Calculated properties

Calculations on Br2Cl4CsRbRh (space group I-4m2) with PET-OMat-S (machine-learned potential) yield an elastic tensor component C44 of 7.11 GPa, a Poisson's ratio (Voigt–Reuss–Hill average) of 0.288, a longitudinal wave velocity of the polycrystalline aggregate of 2.134 km/s, a polycrystalline shear wave velocity of 1.164 km/s and a Debye characteristic temperature from elastic data of 121.5 K.